HfTiPt6 (P4/mmm) / r²SCAN / average Hf Bader charge: 2.01 e / average Ti Bader charge: 1.70 e / average Pt Bader charge: -0.62 e
C14H14BrNO2 (No. 9) / r²SCAN+rVV10 / average C Bader charge: 0.21 e / average H Bader charge: 0.07 e / average O Bader charge: -1.23 e / average N Bader charge: -1.29 e / average Br Bader charge: -0.16 e